Computed values

| compound | space group | method | result |
|---|---|---|---|
| InSnSb$_{2}$ | R-3m | r2SCAN+rVV10 | nearest neighbours (In–Sb) 3.04 Å; nearest neighbours (Sn–Sb) 3.04 Å |
| Cs2UNb3O12 | R-3m | r²SCAN | nearest neighbours (Nb–O) 1.96 Å; nearest neighbours (U–O) 2.06 Å; nearest neighbours (Cs–O) 3.28 Å |
| TaFe | Pm-3m | r²SCAN | nearest neighbours (Ta–Fe) 2.65 Å |
| YRh$_{2}$Zn$_{10}$ | Fmmm | r²SCAN | nearest neighbours (Rh–Zn) 2.55 Å; nearest neighbours (Zn–Zn) 2.56 Å; nearest neighbours (Y–Zn) 3.01 Å |
| Rb$_{4}$NaMn$_{3}$Br$_{12}$ | Im-3m | r2SCAN+U+rVV10 | nearest neighbours (Mn–Br) 2.54 Å; nearest neighbours (Na–Br) 2.80 Å; nearest neighbours (Rb–Br) 3.78 Å |
| Fe2CoGa | F-43m | r²SCAN | nearest neighbours (Co–Ga) 2.48 Å; nearest neighbours (Fe–Co) 2.48 Å; nearest neighbours (Fe–Fe) 2.48 Å |
| C$_{14}$H$_{40}$Si$_{6}$ | P-1 | r2SCAN+rVV10 | nearest neighbours (C–H) 1.09 Å; nearest neighbours (Si–H) 1.49 Å; nearest neighbours (Si–C) 1.87 Å |
| K3LaEr2S6 | C2/m | r2SCAN+rVV10 | nearest neighbours (Er–S) 2.74 Å; nearest neighbours (La–S) 2.88 Å; nearest neighbours (K–S) 3.11 Å |
| KNbS$_{4}$ | C2/c | r2SCAN+rVV10 | nearest neighbours (S–S) 2.06 Å; nearest neighbours (Nb–S) 2.39 Å; nearest neighbours (K–S) 3.17 Å |
| La$_{2}$Pt$_{3}$Cu | Fmmm | r²SCAN | nearest neighbours (Pt–Cu) 2.48 Å; nearest neighbours (La–Pt) 3.16 Å |
| VCr$_{2}$B$_{4}$ | Immm | r²SCAN | nearest neighbours (B–B) 1.73 Å; nearest neighbours (Cr–B) 2.15 Å; nearest neighbours (V–B) 2.27 Å |
| ScNbPt$_{6}$ | P4/mmm | r²SCAN | nearest neighbours (Nb–Pt) 2.78 Å; nearest neighbours (Pt–Pt) 2.78 Å; nearest neighbours (Sc–Pt) 2.81 Å |
| PtSc$_{7}$Cl$_{12}$ | R-3 | r²SCAN | nearest neighbours (Pt–Sc) 2.52 Å; nearest neighbours (Sc–Cl) 2.58 Å |
| Pb$_{6}$(BP$_{4}$O$_{16}$)(PO$_{4}$) | P-4 | r²SCAN | nearest neighbours (B–O) 1.46 Å; nearest neighbours (P–O) 1.52 Å; nearest neighbours (Pb–O) 2.40 Å |
| Cs$_{5}$AgBr$_{4}$ | I4/mmm | r2SCAN+rVV10 | nearest neighbours (Cs–Br) 3.60 Å; nearest neighbours (Cs–Ag) 3.63 Å |
| C$_{16}$H$_{16}$N$_{4}$ | P-1 | r2SCAN+rVV10 | nearest neighbours (H–N) 1.01 Å; nearest neighbours (C–H) 1.09 Å; nearest neighbours (C–N) 1.15 Å; nearest neighbours (C–C) 1.34 Å |
| SrIn$_{2}$Se$_{4}$ | I422 | r2SCAN+rVV10 | nearest neighbours (In–Se) 2.60 Å; nearest neighbours (Sr–Se) 3.30 Å |
| KPbPuCl$_{6}$ | P4$_{2}$nm | r2SCAN+U | nearest neighbours (Pu–Cl) 2.74 Å; nearest neighbours (Pb–Cl) 2.89 Å; nearest neighbours (K–Cl) 3.04 Å |
| RbNaSiF6 | P312 | r²SCAN | nearest neighbours (Si–F) 1.70 Å; nearest neighbours (Na–F) 2.28 Å; nearest neighbours (Rb–F) 2.81 Å |
| La$_{4}$PtN$_{2}$Te$_{2}$ | C2/m | r2SCAN+rVV10 | nearest neighbours (La–N) 2.23 Å; nearest neighbours (La–Pt) 2.94 Å; nearest neighbours (La–Te) 3.38 Å |
| Mn2AuGa | P4/mmm | r²SCAN | nearest neighbours (Mn–Au) 2.76 Å; nearest neighbours (Mn–Ga) 2.76 Å |
| Y$_{2}$TiPt$_{3}$Ga$_{4}$ | P-4m2 | r²SCAN | nearest neighbours (Pt–Ga) 2.47 Å; nearest neighbours (Ti–Ga) 2.61 Å; nearest neighbours (Y–Ga) 3.09 Å |
| Na$_{2}$CuCl$_{4}$ | C2/m | r2SCAN+U | nearest neighbours (Cu–Cl) 2.29 Å; nearest neighbours (Na–Cl) 2.73 Å |
| Fr2InGaI6 | Fm-3m | r2SCAN+rVV10 | nearest neighbours (In–I) 2.93 Å; nearest neighbours (Ga–I) 3.04 Å; nearest neighbours (Fr–I) 4.23 Å |
| HfNi2Cu | Pmmn | r²SCAN | nearest neighbours (Ni–Cu) 2.49 Å; nearest neighbours (Hf–Ni) 2.62 Å |
| BaHf(BO$_{3}$)$_{2}$ | R-3 | r²SCAN | nearest neighbours (B–O) 1.37 Å; nearest neighbours (Hf–O) 2.07 Å; nearest neighbours (Ba–O) 2.80 Å |
| OsBrCl$_{4}$ | P-1 | r2SCAN+rVV10 | nearest neighbours (Os–Cl) 2.24 Å; nearest neighbours (Os–Br) 2.37 Å |
| MnFe4B2P | I4/mcm | r²SCAN | nearest neighbours (B–B) 1.83 Å; nearest neighbours (Fe–B) 2.16 Å; nearest neighbours (Mn–B) 2.21 Å; nearest neighbours (Fe–P) 2.34 Å |
| CaLaRh$_{5}$As$_{2}$ | P4/mmm | r²SCAN | nearest neighbours (Rh–As) 2.36 Å; nearest neighbours (La–Rh) 2.97 Å; nearest neighbours (Ca–Rh) 3.20 Å |
| CaZrSb | I4/mmm | r2SCAN+rVV10 | nearest neighbours (Zr–Sb) 3.07 Å; nearest neighbours (Ca–Sb) 3.18 Å |
| CaPt$_{3}$P | P4mm | r²SCAN | nearest neighbours (Pt–P) 2.21 Å; nearest neighbours (Ca–Pt) 2.94 Å |
| TlMgRuF$_{6}$ | Cm | r²SCAN | nearest neighbours (Mg–F) 1.94 Å; nearest neighbours (Ru–F) 1.97 Å; nearest neighbours (Tl–F) 2.78 Å |